DFT results

trigonal In2Sc4O9 (space group No. 147) by r2SCAN → K0 179 GPa